## Co4 Cu1 Pt5 (space group No. 123)
DFT-PBEsol results
D(E) averaged from about 0.4 eV below to about 0.4 eV above EF: 1.057 states/eV per atom
DOS spin polarization near EF: -49.08 %
highest spin moment of any atom: 1.908 μB

## Cu3 Fe1 Ni2 Pd1 (space group No. 1)
MACE-MPA-0 (machine-learned potential) results
cell volume per atom: 12.3 Å³/atom

## Nb1 Ni1 Ta1(100) slab (space group No. 70), slab thickness = 3.8 Å
r²SCAN+SOC results
remark: doubtful: it includes the strain energy of another functional's geometry
surface formation energy: 2.75 J m⁻²

## Ir4 Ni1 Y5(110) slab (space group No. 123), slab thickness = 4.7 Å
HISS results
remark: doubtful: it includes the strain energy of another functional's geometry
surface formation energy: 1.33 J m⁻²

## Sb1 Ti5 (space group No. 65)
DFT-r2SCAN results
lattice parameter along the a axis: 4.038 Å
b-axis length: 13.18 Å
lattice constant c: 3.988 Å
density ρ: 5.651 g/cm3
average nearest-neighbour interatomic distance: 2.838 Å
smallest interatomic separation: 2.838 Å

## ordered In0.5Ga0.5As0.5Sb0.5 (space group No. 115), Sn dopant on an As site (next to 4 Ga), substituted fraction x = 1/8
r²SCAN+D3(BJ)-ATM results
ΔE_sub: 0.98 eV

## gallium tantalate (GaTaO4) (space group No. 30), neutral Ta antisite on the Ga site, 24-atom supercell, elemental reference states
GAM results
remark: doubtful: it includes the strain energy of another functional's geometry
defect formation energy: 1.03 eV

## cubic copper chromite, neutral vacant Cu site, supercell size: 28 atoms
DFT-r2SCAN results
D(E) averaged from about 0.4 eV below to about 0.4 eV above EF: 0.514 states/eV per atom
DOS spin polarization near EF: 99.93 %
net spin magnetization integrated over the cell: 19 μB
highest spin moment of any atom: 2.350 μB

## As3 Ga6 P2 Sb1(010) slab (space group No. 8), slab thickness = 6.0 Å
DFT-PBEsol results
surface formation energy: 0.66 J m⁻²

## silver indium telluride (AgInTe2) (space group No. 33), Pb dopant on an In site, substituted fraction x = 1/8
TM results
remark: doubtful: it includes the strain energy of another functional's geometry
ΔE_sub: 1.02 eV

## Hg3 Se1 Te2 (space group No. 156), Sb dopant on a Te site (site 3 of 4), substituted fraction x = 1/16
DFT-HSE06 results
remark: doubtful: it includes the strain energy of another functional's geometry
ΔE_sub: 1.13 eV

## ordered InGaS2.5Se0.5 (space group No. 5), neutral vacant S site (site 1 of 3), supercell size: 30 atoms
PBE0 results
calculated maximum gap around the Fermi energy: 1.888 eV
calculated occupied-unoccupied gap: 1.888 eV

## ordered Hf0.5Zr0.5WC2 (space group No. 12), neutral vacant Hf site, supercell size: 32 atoms
DFT-r2SCAN results
D(E) averaged from about 0.4 eV below to about 0.4 eV above EF: 0.197 states/eV per atom

## Ga2 S1 Te2(100) slab (space group No. 44), slab thickness = 8.2 Å
DFT-PBEsol results
IP: 5.40 eV

## C1 Mo2 N1 Ta2(11-20) slab (space group No. 164), slab thickness = 9.3 Å
MVS results
calculated band gap Eg: 0.00 eV

## Co3 Nb5 Ni3 Ti1 (space group No. 44)
DFT-r2SCAN results
D(E) averaged from about 0.4 eV below to about 0.4 eV above EF: 0.977 states/eV per atom